Calculated properties

DD-r²SCAN gives a silicon–hydrogen defect pair (Si$_{\mathrm{Al}}$–H$_{\mathrm{i}}$) in sapphire (alumina) (spin-polarized, total moment 0 μB at charge state 0 and 1 μB at charge state -1) (remark: from an extrapolated curve; such barriers missed their lab check, and real ones can be far lower) a classical electron-capture energy barrier from the crossing of the configuration-coordinate curves, initial charge 0 of 0.06 eV.
HISS predicts that a nitrogen–tantalum defect pair (NO–TaHf) in monoclinic hafnium oxide (P2$_1$/c, no. 14) (O site with Hf coordination number 4 and average bond distance 2.20 Å, supercell moment 0 μB for charge 0, 1 μB for charge -1) (remark: the host also self-traps holes; such values missed their lab check) has a luminescence band width at 0 K for capture of a hole by the defect with charge -1 of 0.56 eV.
HSE gives an O vacancy in amorphous Ga-Zn oxide (Ga:Zn = 1:2) (mean over sites) (remark: a learned potential made the glass; not checked against measurements; the RPA puts such levels lower in energy) a (+2/0) level's depth below the conduction band minimum of 0.23 eV and a position of the +2/0 charge-state transition below the conduction band bottom, once each charge state has taken any downhill hop of 0.12 eV.
rev-vdW-DF2//r²SCAN+rVV10 gives the etch step (*Si)2(*SiI)SiI + MeOH(g) → (*Si)2(*SiI)Si(OCH3) + HI(g) (MeOH replacing I) on (100) silicon with a 2×1 dimer reconstruction and every dimer atom singly I-terminated (A$_{cell}$ = 1.18 nm²) (remark: r2SCAN+rVV10 missed its lab check on barriers; includes the strain of a crowded layer) an E$_{act}$ (adsorbed reactants → TS) of 1.57 eV, an E$_{TS}$ (relative to separated reactants) of 1.34 eV and an overall reaction barrier, taken as the greatest climb from any state to a later one on the energy profile including desorption of 1.57 eV.
optB88-vdW//rev-vdW-DF2 gives Si$_2$Cl$_6$(ads) on TiSi$_2$(111) (C54 phase, Si-terminated, precovered with CH$_3$ at 8.8 × 10¹⁴ cm⁻²) (slab cell with a surface area of 1.36 nm²) (remark: the same calculation in rev-vdW-DF2 missed its lab check on clean surfaces; the surface itself rearranges; may include a further rebuilding of the surface) an E$_{ads}$ (negative if bound) of -0.61 eV and an adsorption energy difference from the bare surface (positive if weaker) of 0.03 eV.
ωB97X-D3(BJ) gives the gas-phase oxidative addition of NH$_3$ to IrH(PF$_3$)$_3$ to form IrH$_2$(NH$_2$)(PF$_3$)$_3$ a ΔS‡(298 K, 1 bar) from separated reactants on the triplet surface of -137.6 J/(mol K) and a zero-point vibrational energy (ZPVE) contribution to the enthalpy of activation from the isolated reactants on the triplet surface of -8.1 kJ mol⁻¹.
DD-r²SCAN predicts that Bi on La's site in hexagonal La2O3 (P-3m1) (net spin 1 μB at charge +1 and 0 μB at charge 0) (remark: one charge is never the lowest (negative U); such values missed their lab check) has a vertical PL energy, conduction band electron captured by the defect at q = +1 of 3.74 eV and a vertical photoionisation energy for electron release from charge state 0 of 5.58 eV.
HSE predicts that a magnesium–magnesium defect pair (MgGa–MgGa) in wurtzite gallium nitride (most favourable atomic arrangement for each defect charge) (remark: the pair may not be bound; not checked against measurements) has a formation energy relative to the unstrained crystal at -1.5% hydrostatic volume strain, charge -2, Fermi energy at the valence band edge of 124 meV, a formation energy relative to the unstrained crystal at +1.5% hydrostatic volume strain, charge -2, Fermi energy at the valence band edge of -128 meV, a change in defect formation energy at -2% biaxial strain in the (001) plane for charge state -2, with the Fermi level at the VBM of 157 meV, a change in defect formation energy at +2% biaxial strain in the (001) plane for charge state -2, with the Fermi level at the VBM of -500 meV, a formation energy at -1% strain under [100] uniaxial stress relative to the unstrained crystal, charge state -2, energetically most favourable orientation, Fermi level at the valence band maximum of -47 meV and a formation energy at +1% strain under [100] uniaxial stress relative to the unstrained crystal, charge state -2, energetically most favourable orientation, Fermi level at the valence band maximum of -110 meV.
a mean-field microkinetic model on optB88-vdW//rev-vdW-DF2 (worse than guessing on published processes) gives thermal ALD of HfSi on Si-terminated HfSi(210) (axes b < c < a) from Hf(N(CH3)2)4, then Si3H8 (doses: 10 Pa for 2 s then 100 Pa for 10 s, with 5 s purges) (remark: this model missed its lab check; growth from the precursor alone may be false; the model has no sink for the precursor's carbon, so any that stays limits growth; saturation is unsure, as dense layers rebuild the surface; no growth of HfSi, with solid C favoured; that may be false, as this functional puts deposition too far uphill; not yet steady) a net growth per cycle (GPC) of Hf at 300 °C of 0.013 atoms/nm² and a net growth per cycle (GPC) of Si at 300 °C of 0.026 atoms/nm².
RPBE predicts that a 4-atom Bi cluster on Ag(111) (lowest form found, unreacted with the surface) (remark: the same calculation in r2SCAN+rVV10 missed its lab check) has an energy gain per atom on clustering of isolated adatoms (positive if clustering is favourable) of 0.43 eV, an energy cost of splitting off one atom as an isolated adatom of 0.43 eV, an E$_b$/n relative to isolated gas-phase atoms (positive = bound) of 2.30 eV and a splitting energy into 2-atom + 2-atom adsorbed clusters of 0.86 eV.
PBEsol at r²SCAN's lattice gives a silicon–hydrogen defect pair (Si$_{\mathrm{In}}$–H$_{\mathrm{i}}$) in zinc-blende indium phosphide (F$\bar{4}$3m, no. 216) (charge 0, C3v symmetry, local vibrational mode: the 2nd highest of 7, a bend or wag of H across its bond to Si, 2-fold degenerate) a harmonic vibrational frequency (64-site supercell, single k-point) of 842 1/cm.
r²SCAN molecular dynamics gives the P primary knock-on atom (PKA) in GaP (gallium phosphide) (F$\bar{4}$3m, no. 216) (E$_{PKA}$ = 20.6 eV, one run, T = 0 K, 144 atoms, CN = 4 (Ga), initial velocity along [-0.2 -1 -0.57], 29° off the PKA→bonded neighbor vector, impact parameter b = 1.1 Å to Ga 2.1 Å ahead) (remark: may be off, as a trajectory didn't conserve energy well) a time of maximum E$_{pot}$ of 145.9 fs, a distance of the primary knock-on atom (PKA) from its initial position when the potential energy is highest of 3.48 Å, a d$_{min}$(Ga–Ga) reached in the cell of 2.24 Å, a d$_{min}$(Ga–P) reached in the cell of 1.63 Å and a d$_{min}$(P–P) reached in the cell of 1.79 Å.